Calculated properties

| compound | space group | system | method | remark | electron band mass [m0] | measured |
|---|---|---|---|---|---|---|
| AlFeRuTa | F-43m | - | r²SCAN+rVV10 | - | 0.24 | - |
| Li4BaSe3 | Cmcm | - | DFT-r2SCAN | doubtful | 0.63 | - |
| RuO4 (ruthenium tetroxide) | C2/c | +1% biaxial strain parallel to (001) | BEEF-vdW | - | 2.94 | - |
| C6H5FN2 | P-1 | at 1.5 GPa | r²SCAN+D3(BJ) | doubtful | 5.73 | - |
| brookite TiO2 | Pbca | +0.75% biaxial strain in the (001) plane | DFT-r2SCAN | - | 1.43 | unstrained TiO2 (anatase, I41/amd): electron mass = 1 m_e (single crystal) |
| NaBiW2S8 | C2/m | - | DFT-r2SCAN | - | 0.56 | - |
| YAuOS | Cmme | +2% biaxial strain in the (001) plane | GLLB-SC | - | 0.97 | - |
| C28H12F4N4O2S2 | P-1 | P = 3 GPa | rVV10 | doubtful: the cell isn't fully relaxed | 1.35 | - |
| LuOBr (lutetium oxybromide) | Pmmn | fixed ScOBr cell | r²SCAN+rVV10+SOC | - | 0.71 | - |
| HfK2Br5I | I4mm | - | rev-vdW-DF2 | doubtful | 1.16 | - |
| Ca3Sc3Sn2TaO14 | P321 | at 6 GPa | DFT-PBEsol | - | 0.56 | - |
| AgScCaTe3 | Cmcm | - | TASK | - | 0.74 | - |
| AlScZnTe4 | I-4 | - | GAM | - | 0.65 | - |
| Al3Ga4Sb3As4 | Imm2 | - | BLYP+D3(BJ) | - | 0.04 | - |
| SiGeS4 | I-4 | - | DFT-r2SCAN | - | 0.94 | - |
| SrHOBr | P63mc | fixed SrHOCl cell | r²SCAN+D3(BJ) | - | 0.36 | - |
| COSe | R3m | +4.5% biaxial strain parallel to (10-10) | GLLB-SC | doubtful | 3.90 | - |
| Na2H4InO4F | P4/nmm | - | GAM | - | 0.54 | - |
| wurtzite cadmium telluride | P63mc | applied [0001]–[11-20] shear of +3% | SCAN+rVV10 | - | 0.08 | unstrained CdTe (F-43m): electron mass = 0.11 m_e (density-of-states) |
| HgBr | I4/mmm | on the lattice of HgCl | r²SCAN+rVV10 | - | 0.27 | - |
| C10H12O8 | P-1 | P = 6 GPa | DFT (LDA) | - | 3.54 | - |
| Ga2B3N5 | Cm | -1.5% biaxial strain in the (010) plane | DFT-r2SCAN | - | 0.43 | - |
| TiHf3O8 | R-3m | P = 4 GPa | DFT-PBEsol | - | 2.21 | - |
| Ga2Rb2As2O | C2/m | - | PBEsol+D3(BJ) | - | 0.25 | - |